compound & symmetry & system & theory & remark & result \\
\hline
ordered Mg0.25Zn0.75S0.5Te0.5 & Pm, monoclinic & - & TASK & - & m_e* 0.23 m_e \\
Cs2PbSbH & P21/m, monoclinic & tin substitutional on antimony, 1 of 8 replaced & LDA & doubtful: the moment doesn't fit the electron count, so bands are partly filled on this k-mesh & total magnetic moment per cell 0.839 Bohr magnetons; largest on-site spin moment 0.215 Bohr magnetons \\
Hf2Ni3 & Cmce, orthorhombic & - & HSE06 & - & N(E) within ~0.4 eV of E_F 0.666 states/eV per atom \\
Zr10Ga3Sb3 & P-62m & neutral Zr vacancy (8-fold site), 32-atom cell & LDA & - & N(E) within ~0.4 eV of E_F 0.703 states/eV per atom \\